Computed values

When the aqueous cleavage of the Si-N bond of SiF3-N(CH3)2 (a cluster model of SiCN) by water (3 further explicit waters, in pure water, associative path) is calculated with PBE0-D3(BJ)/SMD//B3LYP-D4 (remark: this method missed its lab check; the change with temperature is unreliable; ωB97M-V's Si-N barriers are far below those from measured etch rates), the log₁₀(k_TST/s⁻¹) per bond (pure H₂O, 80 °C) is 4.9 and the log₁₀(k_TST/s⁻¹) per bond (pure H₂O, 160 °C) is 5.0.
When the aqueous cleavage of the Si-Ge bond of Si(OH)3-Ge(GeH3)3 (a cluster model of SiGe) by water (3 further explicit waters, in pure water, associative path) is calculated with r2SCAN-D4/SMD//B3LYP-D4 (remark: this method missed its lab check; the change with temperature is unreliable; ωB97M-V's barriers for Ge and SiGe are far above those from measured etch rates), the log₁₀(k_TST/s⁻¹) per bond (pure H₂O, 80 °C) is 3.5 and the log₁₀(k_TST/s⁻¹) per bond (pure H₂O, 160 °C) is 3.6.
When the aqueous-phase scission of the Si-O linkage by H3PO4 in the Si(CH3)(OH)2-OSiH3 cluster representing a low-κ SiCOH dielectric (2 further explicit waters, etchant at 1 mol/L, associative path) is calculated with ωB97M-V/C-PCM//B3LYP-D4 (remark: this method missed its lab check; the change with temperature is unreliable), the log10 of the per-bond transition state theory rate in s⁻¹ at 80 °C in 1 M etchant is -0.1 and the log10 of the per-bond transition state theory rate in s⁻¹ at 160 °C in 1 M etchant is 0.6.
When wet-chemical scission of the gallium silicate model compound Si(OH)3–OGa(OH)2(H2O) at its Si–O linkage by F⁻ in aqueous medium (3 further explicit waters, etchant at 1 mol/L, associative path) is calculated with r2SCAN-D4/SMD//B3LYP-D4 (remark: this method missed its lab check; a lower path may exist; the metal has fewer neighbors than in many solids, so may react far more easily than its film; the metal may hold too few waters; forms with a further bridge, which can be much lower, were left out), the log10 of the per-bond transition state theory rate in s⁻¹ at 25 °C in 1 M etchant is 1.1.
When the aqueous cleavage of the In-O bond of In(OH)2(H2O)-OZn(OH)(H2O)2 (a cluster model of an oxide of In, Ga, Zn or Sn, such as IGZO or ITO) by oxalic acid (3 further explicit waters, etchant at 1 mol/L, a path on which the metal first binds the new group) is calculated with ωB97M-V/C-PCM//B3LYP-D4 (remark: this method missed its lab check; the metal has fewer neighbors than in many solids, so may react far more easily than its film; the metal may hold too few waters; ωB97M-V's barriers on metals are below measured ones; forms with a further bridge, which can be much lower, were left out), the log10 of the per-bond transition state theory rate in s⁻¹ at 25 °C in 1 M etchant is 3.5.
We ran r2SCAN-D4/SMD//B3LYP-D4 on cleavage of the Si-C bond in Si(OH)3-C6H5 by aqueous HF2⁻, a cluster model for as-deposited and plasma-treated low-k dielectrics (3 further explicit waters, etchant at 1 mol/L, associative path) (remark: this method missed its lab check; the change with temperature is unreliable) and found that its log10 of the per-bond transition state theory rate in s⁻¹ at 80 °C in 1 M etchant is -3.6.
When aqueous Ti-O scission with F⁻ as the etching species (Ti(OH)3-OTi(OH)3 cluster for TiO2) (1 further explicit water, etchant at 1 mol/L, a path on which the metal first binds the new group) is calculated with LC-ωPBE-D3(BJ)/SMD//B3LYP-D4 (remark: this method missed its lab check; the change with temperature is unreliable; the metal has fewer neighbors than in many solids, so may react far more easily than its film; the metal may hold too few waters; with so few waters the barrier may be far off; ωB97M-V's barriers on metals are below measured ones; forms with a further bridge, which can be much lower, were left out), the log10 of the per-bond transition state theory rate in s⁻¹ at 80 °C in 1 M etchant is 6.3.
When the H2SO5-induced oxidation in water of the Ge–Si linkage in a Ge(SiH3)2(OH)–SiH3 cluster representing SiGe (3 further explicit waters, etchant at 1 mol/L, its parts already together, one-step oxidation) is calculated with LC-ωPBE-D3(BJ)/SMD//B3LYP-D4 (remark: this method missed its lab check; the change with temperature is unreliable; ωB97M-V's barriers for Ge and SiGe are far above those from measured etch rates), the log10 of the pseudo-first-order Eyring rate constant per bond in s⁻¹ at 80 °C and 1 mol/L preassociated etchant is -2.6 and the log10 of the pseudo-first-order Eyring rate constant per bond in s⁻¹ at 130 °C and 1 mol/L preassociated etchant is -1.9.
When the reaction of H3PO4 with Sn(OH)2F–OSn(OH)3 (model compound for SnO2) that cleaves the Sn–O linkage in aqueous solution (3 further explicit waters, etchant at 1 mol/L, a path on which the metal first binds the new group) is calculated with ωB97M-V/C-PCM//B3LYP-D4 (remark: this method missed its lab check; the change with temperature is unreliable; rough, as its top isn't a saddle; the metal has fewer neighbors than in many solids, so may react far more easily than its film; the metal may hold too few waters; ωB97M-V's barriers on metals are below measured ones; forms with a further bridge, which can be much lower, were left out), the log10 of the per-bond transition state theory rate in s⁻¹ at 80 °C in 1 M etchant is 1.5 and the log10 of the per-bond transition state theory rate in s⁻¹ at 160 °C in 1 M etchant is 3.7.